Simulation summary

In0.125Ga0.875As/Al0.0625Ga0.9375As0.75P0.25 on GaAs(001) by HSE06+SOC => ΔEc (Al0.0625Ga0.9375As0.75P0.25 relative to In0.125Ga0.875As) 0.310 eV, ΔEv (In0.125Ga0.875As relative to Al0.0625Ga0.9375As0.75P0.25) 0.169 eV, computed Eg(In0.125Ga0.875As) 1.09 eV, computed Eg(Al0.0625Ga0.9375As0.75P0.25) 1.57 eV
AlAs/InxGa1−xAs (x = 0.1875) heterojunction on In0.1875Ga0.8125As(001) by HSE06+SOC => ΔEc (In0.1875Ga0.8125As relative to AlAs) -0.362 eV, ΔEv (AlAs relative to In0.1875Ga0.8125As) -0.548 eV, computed Eg(AlAs) 1.89 eV, computed Eg(In0.1875Ga0.8125As) 0.981 eV
Si1−xGex (x = 0.84375)/Si0.5625Ge0.3125Sn0.125 heterojunction on Si0.75Ge0.25(001) by HSE06+SOC => ΔEc (Si0.5625Ge0.3125Sn0.125 relative to Si0.15625Ge0.84375) -0.230 eV, ΔEv (Si0.15625Ge0.84375 relative to Si0.5625Ge0.3125Sn0.125) 0.128 eV, computed Eg(Si0.15625Ge0.84375) 0.673 eV, computed Eg(Si0.5625Ge0.3125Sn0.125) 0.572 eV
GaAs0.5Sb0.5/Al0.25Ga0.75As0.125Sb0.875 on InAs(001) by HSE06+SOC => ΔEc (Al0.25Ga0.75As0.125Sb0.875 relative to GaAs0.5Sb0.5) 0.515 eV, ΔEv (GaAs0.5Sb0.5 relative to Al0.25Ga0.75As0.125Sb0.875) 0.0279 eV, computed Eg(GaAs0.5Sb0.5) 0.299 eV, computed Eg(Al0.25Ga0.75As0.125Sb0.875) 0.842 eV
In0.8125Ga0.1875As0.375P0.625/InP on InP(001) by HSE06+SOC => ΔEc (InP relative to In0.8125Ga0.1875As0.375P0.625) 0.127 eV, ΔEv (In0.8125Ga0.1875As0.375P0.625 relative to InP) 0.202 eV, computed Eg(In0.8125Ga0.1875As0.375P0.625) 1.05 eV, computed Eg(InP) 1.38 eV
SrZrO3/KNbO3 on SrZrO3(001) by a dielectric-dependent hybrid+SOC (remark: this method failed a lab check: barrier for electrons) => ΔEc (KNbO3 relative to SrZrO3) -2.45 eV
AlSb/AlxGa1−xSb (x = 0.4375) heterojunction on GaSb(001) by HSE06+SOC => ΔEc (Al0.4375Ga0.5625Sb relative to AlSb) -0.0808 eV, ΔEv (AlSb relative to Al0.4375Ga0.5625Sb) -0.256 eV, computed Eg(AlSb) 1.46 eV, computed Eg(Al0.4375Ga0.5625Sb) 1.12 eV
Al0.3125Ga0.6875As0.6875Sb0.3125/Al0.5Ga0.5As0.375Sb0.625 heterojunction on InP(001) by HSE06+SOC => ΔEc (Al0.5Ga0.5As0.375Sb0.625 relative to Al0.3125Ga0.6875As0.6875Sb0.3125) 0.401 eV, ΔEv (Al0.3125Ga0.6875As0.6875Sb0.3125 relative to Al0.5Ga0.5As0.375Sb0.625) -0.121 eV, computed Eg(Al0.3125Ga0.6875As0.6875Sb0.3125) 1.06 eV, computed Eg(Al0.5Ga0.5As0.375Sb0.625) 1.34 eV